compound; space group; case; theory; surface energy [J/m2]
trigonal Al₂Zn; #164; (101̄0) slab; r²SCAN; 0.89